r²SCAN run on trirutile ZnTa₂O₆ finished: frequency of the highest polar LO mode = 881 cm-1